At the transition-state theory with Eckart tunneling on ωB97M-V//ωB97X-D3(BJ) level, the gas-phase ligand exchange NiCp(NO) + AlCl3 → NiCl(NO) + AlCpCl2 (remark: not checked against measurements; in ωB97M-V at 300 °C it's limited by the products' separation, so only an upper bound; spin-contaminated; one step's saddle wasn't found in DFT; overstated, as the saddle lies below the reactants) shows a log10 of the high-pressure-limit rate constant (cm³ molecule⁻¹ s⁻¹) at 100 °C of -20.4, a log10 of the high-pressure-limit rate constant (cm³ molecule⁻¹ s⁻¹) at 200 °C of -17.8, a log10 of the high-pressure-limit rate constant (cm³ molecule⁻¹ s⁻¹) at 300 °C of -16.1 and a log10 of the high-pressure-limit rate constant (cm³ molecule⁻¹ s⁻¹) at 400 °C of -14.9.
At the r2SCAN level, a Pd_Nb center in ferroelectric LN (remark: the spin is unsure) shows a N_unpaired (q = +2) of 3, a N_unpaired (q = +1) of 2, a N_unpaired (q = 0) of 1, a N_unpaired (q = -1) of 0.0, a N_unpaired (q = -2) of 1 and a N_unpaired (q = -3) of 2.
According to r2SCAN, a free-standing 0.71 nm thick (111) film of Ag [Fm-3m] (3 atomic layers, with 6.9 N atoms/nm² adsorbed in an ordered layer on the top face, 300 K, current along [1-21]) (remark: not checked against measurements; magnetic here, unlike the bulk, perhaps spuriously; the adsorbed layer is unstable against desorbing as molecules) has a width-normalized ballistic conductance at ΔEF = -0.2 eV of 4.59 G₀/nm, a width-normalized ballistic conductance at ΔEF = -0.1 eV of 4.33 G₀/nm, a width-normalized ballistic conductance at ΔEF = +0.1 eV of 3.65 G₀/nm and a width-normalized ballistic conductance at ΔEF = +0.2 eV of 3.71 G₀/nm.
According to HISS, a Ti_Hf center in ordered Hf₀.₅Zr₀.₅O₂ [Pc, #7] (total magnetic moment 0 μB for q = 0 and 1 μB for q = -1) (remark: such values missed their lab check) has a luminescence band width at 0 K for capture of an electron by the defect with charge 0 of 0.62 eV.
At the BEEF-vdW on rescaled rev-vdW-DF2 geometries level, subsurface O_i beneath Al/Ru-terminated RuAl(110) (1.3 oxygen atoms per nm², in the most stable of the sites lying 2.15 to 4.3 Å under the surface) (remark: the same calculation in rev-vdW-DF2 missed its lab check on pure metals) shows an absorption energy (O referenced to gas-phase H₂O − H₂, negative = exothermic) of 1.60 eV and an E − E(O on surface) of 2.24 eV.
According to HSE06-D3(BJ)//r2SCAN+rVV10, the ligand transfer F* + TiCl4 → Cl* + TiFCl3, which hands Cl to a top Al atom (originally bonded to 3 O and 3 F; already with 2 Cl in place of as many F) on fluorinated α-phase Al₂O₃(0001) with 15.3 F per square nanometre (periodic surface cell, 1.37 nm² in area) (remark: r2SCAN+rVV10 missed its lab check on barriers; a higher saddle may lie on the way; a lower path may exist; a surface atom is also pulled from its site; the product has a lower form; the saddle may be that of another motion) has an overall barrier including desorption (largest rise from any state to a later one) of 2.79 eV.
At the r2SCAN-D4//rev-vdW-DF2 level, the sublimation 1/2 Cu2(C6H6F9O3P)4(O2CCF3)2(s) → CuC14F21H12O8P2(g) (C6H6F9O3P has SMILES FC(F)(F)COP(OCC(F)(F)F)OCC(F)(F)F) (molecular solid, space group P21/c, 2 f.u. per primitive cell, ordered approximation to the disordered crystal) (remark: the same calculation in rev-vdW-DF2 missed its lab check on differences between like compounds) shows a static-lattice sublimation energy of 178.3 kJ/mol and a ΔH_subl at T = 298 K of 173.2 kJ/mol.
According to rev-vdW-DF2, HCO* on Ru(101̄5) at an acac precoverage of 1.8 nm⁻² (1.69 nm² cell, acac: acetylacetonate) has a net QTAIM charge on the adsorbate of -0.46 e, a ΔΦ (after minus before adsorption) of 0.35 eV and a highest-frequency harmonic mode of the adsorbate of 2791 1/cm.
At the binary-encounter-Bethe (BEB) theory on G0W0 levels//ωB97X-D3(BJ) level, gaseous Ca(O2CH) (name: (formato)calcium) (remark: not checked against measurements) shows an ionization rate constant Kiz for Maxwellian electrons at Te = 2 eV of 2.7e-15 m³/s, an ionization rate constant Kiz for Maxwellian electrons at Te = 3 eV of 9.4e-15 m³/s, an ionization rate constant Kiz for Maxwellian electrons at Te = 5 eV of 3.1e-14 m³/s and an ionization rate constant Kiz for Maxwellian electrons at Te = 10 eV of 9.5e-14 m³/s.
At the r2SCAN+rVV10 level, a C atom (bonded to H, 2 C and Ni; one of 6 alike) of intact adsorbed NiCp2 on Si-terminated bare CoSi₂(111) surface (outermost trilayer Si-Co-Si) (coverage = 0.91/nm2) (remark: partly dissociated, with a bond stretched by over 18%) shows a d_C-H of 1.08 Å, a min. C-C bond distance of 1.40 Å, a length of the longest carbon–carbon bond of 1.43 Å, a d_C-Ni of 2.15 Å and a vertical position with respect to the top non-H surface atom prior to adsorption of 3.1 Å.
At the TASK on r2SCAN geometries level, AlAs (F-43m) with Si on 6.25% of the Al sites (1.4×10²¹ cm⁻³) (periodic array of neutral dopants, at the undoped r2SCAN lattice, no spin-orbit coupling) (remark: not checked against measurements; the Fermi level is uncertain) shows an εF − εc of 0.428 eV.
According to LAK on r2SCAN geometries, a Zn atom (bonded to 4 O; 3.81 Å from the defect) at interstitial H (charge -1; as H on metal; nearest metals Zn at 1.7 Å, Zn at 1.8 Å, Zn at 2.2 Å, Zn at 2.7 Å and Zn at 2.7 Å) in amorphous InZnO_x (In/Zn = 1/5) (remark: such values missed their lab check; a learned potential made the glass; usually not the lowest form at this charge) has a zinc-67 quadrupolar coupling C_Q of 17.7 MHz.
According to HSE06 on r2SCAN geometries, Se-site-doped ZnSe (F-43m) with 6.9×10²⁰ N atoms per cm³ (3.12% of that sublattice) (neutral dopants arranged periodically, fixed undoped r2SCAN cell, without spin-orbit interaction) (remark: not checked against measurements) has a number of valence-band holes per acceptor of 1 and a calculated undoped host band gap of 2.381 eV.
According to r2SCAN, zinc blende AlN with In on 16.7% of the cation sites and La on 16.7% of the cation sites (stress-free, one quasi-random Al32In8La8N48 cell) (remark: not checked against measurements; sensitive to the k-mesh or electronic state) has an energy relative to the wurtzite-type (B4) structure of 30.1 meV per formula unit.
At the HSE06 on r2SCAN geometries level, an In atom (bonded to 5 O; 2.93 Å from the defect) at interstitial H (charge -1; as a hydroxyl; nearest metals Zn at 2.6 Å, In at 2.9 Å, In at 2.9 Å, Ga at 3.0 Å and In at 3.1 Å) in amorphous InGaZnO_x (In/Ga/Zn molar ratio 3/1/1) (remark: such values missed their lab check, which had only other elements; a learned potential made the glass; it may ionize in a larger cell; metals trap two of the electrons, and in HSE06 such forms are almost never as stable as charge +1) shows a ¹¹⁵In quadrupolar coupling constant C_Q of -155 MHz.
According to r2SCAN ΔSCF on r2SCAN+rVV10 geometries, an N atom (in C5H16NSi2; bonded to H and 2 Si, and to Al of the surface) of reacted SiMe3(NHSiMe3) (split into C5H16NSi2 (on Al and N) and CH3 (on Al)) on clean AlN(101̄0) surface (coverage = 0.59/nm2) (remark: its lab check passed, but had no case like this; other products may be lower) has a binding energy Eb of the nitrogen 1s level with respect to the vacuum level of the surface without adsorbates (calibrated to one measured line) of 403.98 eV, a N 1s core-level shift with respect to the substrate line of 2.87 eV, a ΔBE_initial(N 1s) vs. substrate peak of 2.20 eV and a screening component of the substrate-referenced nitrogen 1s binding-energy shift of 0.67 eV.